ωB97M-V/SMD//B3LYP-D4 run on second transition state in the aqueous oxidation of the Si-Sn bond of Si(OH)3-SnH3 (a cluster model of SiGeSn) by H2O2, 3 further explicit waters, etchant at 1 mol/L, multistep oxidation; at this point: Si-Sn breaks and H transfer finished: Si-Sn WBO (bond to leaving group) = 0.63, IAO partial charge of the central Si = 1.65 e, IAO charge on the leaving Sn = 0.12 e
r²SCAN-D4//PBE0-D3(BJ) run on gas-phase reaction CrO2 → CrO + O (remark: not checked against measurements) finished: BDE at 298 K = 532.8 kJ mol⁻¹